Crystal	Symmetry	Case	Functional	Cd–O nearest-neighbour bond length for charge -2 [Å]	off-centre displacement of the Cd atom at charge -2 [Å]
ordered Hf0.5Zr0.5O2	Cmmm, orthorhombic	Cd-on-Hf substitution	DD-RSH-CAM	2.22	0.00